First-principles data

Crystal, Symmetry, Case, Theory, G [GPa], E [GPa]
LiRh6Si4, P-6m2, -, r2SCAN, 79, 209
MgTi2CrPd2, P4/mmm, -, r2SCAN, 40, 108
HfNbN2, P4/mmm, spin-restricted, r2SCAN, 151, 389
Zr2SiB2, P-6m2, -, PBE, 126, 303